Computed values

r2SCAN run on wurtzite BeO in P63mc, #186, oxygen vacancy (V(O)), net magnetization 1 μB (q = -1), 0 μB (q = -2) (remark: one charge is never the lowest (negative U); such values missed their lab check) finished: E_rel (q = -1, from the q = -2 geometry) = 1.88 eV, Huang–Rhys factor in charge state -1, starting from the geometry of charge state -2 = 29, effective phonon energy ħΩ in charge state -1, along the -1/-2 configuration coordinate = 57 meV, E_rel (q = -2, from the q = -1 geometry) = 1.99 eV, Huang–Rhys factor in charge state -2, starting from the geometry of charge state -1 = 31, effective phonon energy ħΩ in charge state -2, along the -1/-2 configuration coordinate = 57 meV
HSE06-D3(BJ) on r²SCAN+rVV10 geometries run on one molecule of H2 on a freestanding graphene monolayer missing two fused six-membered rings (10 atoms), with one hydrogen atom on each of the 8 pore-edge atoms (remark: r2SCAN+rVV10 missed its lab check on the few such cases measured; partly strain, at r2SCAN+rVV10's lattice constant) finished: E_TS − E_sheet − E_gas for permeation = 0.074 eV, diffusion barrier through the sheet, starting from the physisorption site = 0.148 eV
RPBE run on intergranular diffusion of Mo along the Σ5 (210)[001] symmetrical tilt boundary in fcc Ir (remark: the same calculation in r2SCAN missed its lab check) finished: Q ∥ [001] (incl. any defect formation) = 2.70 eV, Q ∥ [1-20] (incl. any defect formation) = 3.04 eV, activation energy in the easiest direction minus the bulk value = -1.67 eV, effective boundary activation energy with segregation, Q_gb + E_seg, minus the bulk activation energy (lowest-Q direction) = -1.75 eV
PBEsol run on tetragonal TaAl3 in I4/mmm, #139, D0₂₂ type, tensile loading along [100] superimposed on 2 GPa hydrostatic tension held fixed, remaining stresses relaxed, stress and strain referred to the hydrostatically stretched state (remark: not checked against measurements; in r2SCAN an instability sets in before the peak) finished: theoretical tensile strength, taken at the first true-stress peak = 19.8 GPa, engineering strain corresponding to the ideal tensile strength = 13.3 %
HSE06 run on monoclinic ZrO2 in P21/c, #14, silicon-hydrogen pair (Si(Zr)–H(i)), charge 0, spin 1/2, about C1 symmetry, nucleus: O with 1 H at 1.00 Å and 3 Zr at 2.17 to 2.26 Å, 2.92 Å from the atom with the most spin (remark: this charge is never the stable one) finished: ¹⁷O A_iso = -66.0 MHz, axial component of the ¹⁷O hyperfine tensor, (A∥ − A_iso)/2 = -14.4 MHz, ¹⁷O quadrupole coupling constant = -5.62 MHz, η = 0.03, Voronoi spin population of the atom = 0.081 electrons, N_s↑ − N_s↓ in the atom's PAW sphere = 0.008 electrons
r²SCAN on r²SCAN+rVV10 geometries run on bare anatase TiO2(101), Cl atom (bonded to Ta; 4.2 Å above the adsorbate-free surface's top heavy atom) of intact adsorbed TaCl5, coverage 0.86 per nm² finished: Cl Bader charge (ground state) = -0.50 e, q_Bader(Cl) with the core hole (hole charge included) = 0.11 e, Bader electrons gained by the adsorbate upon core-hole creation (overestimates the charge transfer) = 0.24
r²SCAN with half a core hole run on amorphous Ga-Zn-O with Ga:Zn = 1:1, O atom (of a hydroxyl; neighbours Ga at 1.85 Å (which has 4 O), Zn at 1.97 Å (4 O); H at 0.971 Å; 0.97 Å from the defect) at interstitial H (charge +1; as a hydroxyl; nearest metals Ga at 2.4 Å, Zn at 2.6 Å, Ga at 2.7 Å, Zn at 2.9 Å and Ga at 3.1 Å), spectral broadening 1 eV, measured ZnO peak used as the energy calibration standard (remark: not checked against measurements; a learned potential made the glass) finished: O K-edge XAS cross section at the maximum of the sole peak = 1.45 Mb
r²SCAN with a full core hole run on amorphous In-Ga-Zn oxide (In:Ga:Zn = 1:3:2), O atom (neighbours Ga at 1.80 Å (which has 4 O), Ga at 1.86 Å (4 O), Zn at 2.05 Å (5 O); 3.01 Å from the defect) at an O vacancy (charge 0; the missing O was bonded to 1 In and 2 Ga; nearest metals Ga at 1.8 Å, In at 1.8 Å, Ga at 2.8 Å, Ga at 3.3 Å and Zn at 3.3 Å) (remark: such values missed their lab check; a learned potential made the glass) finished: defect-induced shift of the same atom's O K-edge onset = -0.49 eV, defect-induced shift of the same atom's O K-edge absorption centroid = 0.51 eV
r²SCAN+rVV10//rev-vdW-DF2 run on SiHCl3* → SiHCl2* + Cl* on CoSi(100) (Co/Si-terminated) with 3.2 nm⁻² of preadsorbed N,N'-dimethylacetamidinate, 1.56 nm² cell, Me-amd: N,N'-dimethylacetamidinate (remark: the same calculation in rev-vdW-DF2 missed its lab check on clean surfaces' barriers; the layer has a lower arrangement that the search missed; the barrier may be too low, as DFT didn't follow the whole path; the slab's lower magnetic state isn't used) finished: forward barrier E_a,fwd, referenced to the adsorbed reactant = 0.74 eV, transition-state energy relative to the gas-phase reactant = 0.14 eV
r²SCAN+rVV10 run on uncovered Pt(111) surface, reaction F* + H* → HF (ligand's removal by adsorbed hydrogen; following HF → F* + H*), in-plane supercell area 1.07 nm² (remark: its electronic state is in doubt) finished: ΔE_ZPE of activation = -0.02 eV, zero-point vibrational contribution to the energy of reaction to the separated products = 0.07 eV
BEEF-vdW on rev-vdW-DF2 geometries run on clean (001) surface of tetragonal, β-Mo2N-structured W2N, ordered monolayer of the thiol C10H5F17S (R-SH → RS* + ½ H2, R = 1H,1H,2H,2H-perfluorodecyl), 2.73 molecules/nm², 1 per cell (remark: not checked against measurements; the uncoated surface has a lower, rebuilt form) finished: monolayer formation energy per molecule from the uncoated substrate and the vapor (negative values favorable) = -2.74 eV
PBEsol on HSE06 geometries run on monoclinic Ga2O3, germanium-titanium pair (Ge(Ga)–Ti(Ga)), charge +1, spin 1/2, on the Ga site with 4 O at a mean 1.84 Å and the Ga site with 6 O at a mean 2.00 Å, about C1 symmetry, nucleus: Ga with 6 O at 1.93 to 2.07 Å, 3.05 Å from the atom with the most spin (remark: rough, as it's sensitive to the k-mesh; the isotropic part lacks core polarization) finished: gallium-69 contact hyperfine constant = 304 MHz, dipolar hyperfine coupling T(⁶⁹Ga) (A∥ = A_iso + 2T) = 1.23 MHz
PBEsol ΔSCF on r²SCAN+rVV10 geometries run on pristine surface of amorphous Al2O3, surface Al atom (bonded to 4 O; 2.2 Å below the adsorbate-free surface's top heavy atom) beside intact adsorbed pyridine, surface concentration Γ = 0.90 nm⁻² (remark: one small patch, and a learned potential made the glass; its calibration, in a metal, may not carry over; a bond of the surface opens) finished: Al 2p3/2 core-level binding energy (CLBE, from the surface's pre-adsorption vacuum level, aligned to one measured peak) = 80.13 eV
r2SCAN run on hexagonal HfB2 in P6/mmm, #191, interstitial chlorine atom (Cl(i)), additional low-energy Cl_i geometry, neighbours B ×1 and Hf ×3, nearest pristine-lattice B site at 1.28 Å finished: lowest of the three local vibrational mode energies of Cl (host atoms fixed) = 61 meV, ħω_2 of Cl in the frozen host (ω_1 ≤ ω_2 ≤ ω_3) = 69 meV, highest Cl vibrational frequency ħω in the rigid-lattice approximation = 69 meV
RPBE//rev-vdW-DF2 run on reaction Al(C2H5)3Cl* + TiCpCl2* → Ti(C2H5)CpCl2* + Al(C2H5)2Cl* on Al-terminated Al3Ti(110) (remark: this method puts whole depositions too far uphill; a bond is so stretched that an adsorbate may be little more than its pieces) finished: reaction energy for separately adsorbed reactants and products = 0.88 eV
r²SCAN+rVV10//rev-vdW-DF2 run on O2 on Ru(10-15) precovered with 1.8 ethylbenzene molecules per nm², 1.69 nm² cell, PhEt: ethylbenzene (remark: the same calculation in rev-vdW-DF2 missed its lab check on clean surfaces; an adsorbed state may be short-lived; only a state on top of the layer, and a chemisorbed one may have been missed; it may split as it lands) finished: E_ads (negative if bound) = -0.30 eV